First-principles data

According to LAK on r²SCAN geometries, an O atom (bonded to 3 In; 2.50 Å from the defect) at interstitial H (charge -1; as a hydroxyl; nearest metals In at 2.5 Å, Zn at 2.6 Å, In at 2.7 Å, In at 2.7 Å and In at 3.0 Å) in amorphous In-Ga-Zn-O (In:Ga:Zn = 4:1:1) (remark: such values missed their lab check; a learned potential made the glass; it may ionize in a larger cell; metals trap two of the electrons, and in HSE06 such forms are almost never as stable as charge +1) has a ¹⁷O quadrupole coupling C_Q (eQV_zz/h) of 3.46 MHz.
According to harmonic transition-state theory on rev-vdW-DF2, SiHBr_ads → SiBr_ads + H_ads on silicon-terminated tetragonal MoSi₂(112) (remark: this method missed its lab check on barriers; the surface itself rearranges; the barrier may be too low, as DFT didn't follow the whole path) has a lg(k_rev/s⁻¹) at 300 °C, site-normalised, unit coverages of 6.4.
At the HSE06 level, Sn on Si's site next to interstitial O in α-quartz SiO2 (space group P3221) (charge +2, spin 1, about C1 symmetry, nucleus: Sn with 5 O at 1.88 to 2.39 Å, part of the defect, 3.42 Å from the atom with the most spin) (remark: the isotropic part lacks core polarization) shows a tin-119 hyperfine tensor eigenvalue with the smallest absolute value of 5.35 MHz, an A(¹¹⁹Sn) principal value (middle in magnitude) of 7.44 MHz and an A(¹¹⁹Sn) principal value (largest in magnitude) of 7.59 MHz.
According to rev-vdW-DF2, the step CoH* + H* → Co* + H₂* on the Al/Co-terminated CoAl(110) surface (remark: this method missed its lab check; the program warned about an electronic state; probably too high; only an estimate, as no saddle converged) has an activation energy relative to the separately adsorbed reactants of 1.05 eV.
According to RPBE, Ag boundary self-diffusion along the Σ5 (210)[001] symmetrical tilt GB in fcc Ag (remark: the same calculation in r2SCAN missed its lab check) has an activation energy for diffusion along [001] (including any defect formation energy) of 0.46 eV.
According to a collision-limit estimate on ωB97M(2)//PBE0-D3(BJ), the gas-phase reaction SnCl3(NHEt) → SnCl3 + NHEt (remark: not checked against measurements) has a log10 of the upper-bound first-order rate constant (s⁻¹) in the high-pressure limit at 200 °C of -11.9, a log10 of the upper-bound first-order rate constant (s⁻¹) in the high-pressure limit at 300 °C of -6.4 and a log10 of the upper-bound first-order rate constant (s⁻¹) in the high-pressure limit at 400 °C of -2.6.
At the LAK on r²SCAN geometries level, an O atom (bonded to 3 Ga; 3.42 Å from the defect) at an O vacancy holding two H (charge +2; as one H on metal and a hydroxyl; the missing O was bonded to 1 In, 2 Ga and 1 Zn; nearest metals Ga at 1.7 Å, Ga at 2.2 Å, In at 2.4 Å, Zn at 2.5 Å and Zn at 3.6 Å) in amorphous In-Ga-Zn-O (In:Ga:Zn = 1:2:1) (remark: such values missed their lab check; a learned potential made the glass) shows a ¹⁷O quadrupole coupling C_Q (eQV_zz/h) of 5.67 MHz.
At the PBEsol level, tetragonal (P42/nmc) ZrO2 (clamped to the polar phase's (111) plane at 0% biaxial strain, in its own lowest orientation) (remark: not checked against measurements) shows a calculated energy band gap of 4.03 eV.
At the PBEsol ΔSCF on r²SCAN+rVV10 geometries level, a surface Co atom (bonded to 9 Co, and to Cl of the adsorbate; 0.1 Å above the adsorbate-free surface's top heavy atom) beside intact adsorbed SiMe3Cl on uncovered (0001) face of cobalt (coverage = 1.19/nm2) (remark: its lab check passed, but had no case like this; at best metastable, as a reacted form is lower; about the mean of a spin-split line) shows a binding energy offset of the cobalt 2p3/2 photoemission peak from the substrate's own peak of -0.19 eV.
According to ωB97X-D3(BJ), the TS of the ligand exchange MoCl₅(g) + Zn(C₂H₅)₂(g) → Mo(C₂H₅)Cl₄(g) + Zn(C₂H₅)Cl(g) (on the S = 1/2 spin surface) has a Zn···Cl separation in the nascent bond of 2.79 Å and a MBO of the forming Zn–Cl bond of 0.10.
According to r²SCAN+rVV10//rev-vdW-DF2, the surface step Ir(C₂H₅)F₅* + H* → IrF₅* + C₂H₆* on the (111) face of iridium (remark: this method puts whole depositions too far uphill) has an energy change of the surface reaction, each species adsorbed on its own of -0.08 eV.
At the harmonic transition-state theory on rev-vdW-DF2 level, the surface reaction SiCl_ads → Cl_ads + Si_ads on the mixed Co–Si termination of CoSi(100) (remark: this method missed its lab check on barriers) shows a log10(k_f/s⁻¹) at 200 °C of 11.6, a log10(k_f/s⁻¹) at 300 °C of 11.8, a log10(k_f/s⁻¹) at 400 °C of 11.9 and a lg(k_rev/s⁻¹) at 300 °C, site-normalised, unit coverages of 12.1.
At the r²SCAN+rVV10 level, the tetragonal polymorph of HfO₂ (P42/nmc) with 6.25% of its cation sites taken by Ca and 6.25% by Mo (no applied stress, one SQS realization with cell contents Hf₂₈Ca₂Mo₂O₆₄) (remark: not checked against measurements; the tetragonal cell is distorted, and is tetragonal only on average; the cell is held, and may deform if free) shows an average ion-clamped dielectric constant ε_∞ of 4.83.
According to r2SCAN, an O atom (bonded to 1 In, 1 Ga and 1 Zn; 3.51 Å from the defect) at an O vacancy (charge +2; the missing O was bonded to 4 In; nearest metals In at 2.1 Å, In at 2.4 Å, In at 2.5 Å, In at 2.6 Å and Zn at 3.7 Å) in amorphous In-Ga-Zn oxide (In:Ga:Zn = 5:1:3) (remark: such values missed their lab check; a learned potential made the glass) has a ¹⁷O quadrupole coupling C_Q (eQV_zz/h) of 5.41 MHz and a η_Q of 0.62.
At the transition-state theory on r²SCAN+rVV10 level, the reaction MoF6 → MoF6* (between the inhibitors) at a full inhibitor layer of butanal (bound by butanal → C4H7O* + ½ H2; 5.6 per nm²) on TiN (100), bare (surface cell area 1.78 nm², p = 10 Pa) (remark: not checked against measurements; from a constrained structure, not a true saddle; the adsorbed precursor is ionized, so this holds only at about one per cell; the top may be a constrained point on the way into the layer; with estimated vibrations) shows a log10(r_net / s⁻¹) per site at 250 °C, competing reactions neglected of 4.2, a log10(r_net / s⁻¹) per site at 400 °C, competing reactions neglected of 4.0 and a log10(r_net / s⁻¹) per site at 550 °C, competing reactions neglected of 3.7.
At the r²SCAN + Landauer transport level, the asymmetric 111° grain boundary (1 0 1)/(-5 -3 1) in MnP-type NiSi (remark: this method missed its lab check on pure metals' clean boundaries; may not be converged) shows a RA of 1.72 fΩ m², a mean electron reflectivity seen from the (1 0 1) grain of 51.3 %, a mean electron reflectivity seen from the (-5 -3 1) grain of 50.7 % and a specific Landauer conductance (per unit area) of 0.2971 ×10¹⁵ S/m².